Computed values

* (101̄4) ruthenium grain boundary in its second structural form: DFT (r2SCAN) boundary energy 1.90 J/m², excess volume 0.279 Å, specific resistance 0.5113 fΩ m²
* a Σ7 twist (111) grain boundary in Cu: PET-MAD (a learned potential) boundary energy 0.37 J/m², excess volume 0.112 Å
* Mo Σ13(320) grain boundary: DFT (r2SCAN) boundary energy 1.96 J/m², excess volume 0.224 Å, specific resistance 0.6607 fΩ m²
* clean Ir Σ3(112) GB: PET-MAD (a learned potential) boundary energy 0.843 J/m², excess volume 0.202 Å